First-principles data

ZnTe (F-43m) with 6.25% of the Zn atoms replaced by Cu (1.1×10²¹ cm⁻³), periodic array of neutral dopants, at the undoped r2SCAN+rVV10 lattice, no spin-orbit coupling
functional: TASK on r2SCAN geometries
remark: the same calculation in HSE06 missed its lab check; the mass is rough, as the band is strongly mixed
hole effective mass from the plasma frequency: 0.589 m₀
bare plasma energy: 1.61 eV

cubic diamond (Fd-3m) with 0.781% substitution of C by B (dopant density 1.4×10²¹ cm⁻³), periodic array of neutral dopants, at the undoped r2SCAN lattice, no spin-orbit coupling
functional: LAK on r2SCAN geometries
remark: the same calculation in HSE06 missed its lab check
hole effective mass from the plasma frequency: 0.513 m₀
bare plasma energy: 1.93 eV

Zn-doped GaP (F-43m, 3.9×10²⁰ cm⁻³, 1.56% of Ga sites substituted), periodic array of neutral dopants, at the undoped r2SCAN lattice, no spin-orbit coupling
functional: LAK on r2SCAN geometries
remark: the same calculation in HSE06 missed its lab check
hole effective mass from the plasma frequency: 0.491 m₀
bare plasma energy: 1.04 eV

Cd-doped AlP (F-43m, 7.6×10²⁰ cm⁻³, 3.12% of Al sites substituted), periodic array of neutral dopants, at the undoped r2SCAN lattice, no spin-orbit coupling
functional: r2SCAN meta-GGA
remark: the same calculation in HSE06 missed its lab check; the mass is rough, as the band is strongly mixed
hole effective mass from the plasma frequency: 0.683 m₀
bare plasma energy: 1.24 eV